Computed values

Calculations on the etch step (*Si)SiCl3 + H2O(g) → *SiH + SiCl3(OH)(g) (H2O breaking the last Si-Si back bond) on hydrogen-terminated silicon (111) with one Si-H bond per top-layer atom (A_cell = 1.15 nm²) with transition-state theory on r2SCAN+rVV10 (remark: this method missed its lab check on barriers) yield a log10 of the rate of passage through the TS in s⁻¹ per free site from the gas-phase reactant at 1 Torr and 25 °C of -23.1, a log10 of the rate of passage through the TS in s⁻¹ per free site from the gas-phase reactant at 1 Torr and 250 °C of -12.2, a log10 of the rate of passage through the TS in s⁻¹ per free site from the gas-phase reactant at 1 Torr and 600 °C of -6.2, a log10 of the forward rate constant (s⁻¹) at 25 °C, starting from the adsorbed reactant of -18.0 and a log10 of the forward rate constant (s⁻¹) at 250 °C, starting from the adsorbed reactant of -6.0.
With transition-state theory on RPBE//r2SCAN+rVV10, we obtain for the etch step (*O)3SnF + HCl(g) → (*O)2SnClF···*OH (HCl adding across the Sn-O back bond; Sn in place of the reacting Si atom) on low-cristobalite SiO2(101) carrying 4.9 single silanol (≡Si–OH) sites per nm² (A_cell = 1.63 nm²) (remark: r2SCAN+rVV10 missed its lab check on barriers) a log10 of the rate of passage through the TS in s⁻¹ per free site from the gas-phase reactant at 1 Torr and 25 °C of -0.9, a log10 of the rate of passage through the TS in s⁻¹ per free site from the gas-phase reactant at 1 Torr and 250 °C of 0.5, a log10 of the rate of passage through the TS in s⁻¹ per free site from the gas-phase reactant at 1 Torr and 600 °C of 1.4 and a log10 of the forward rate constant (s⁻¹) at 25 °C, starting from the adsorbed reactant of 7.3.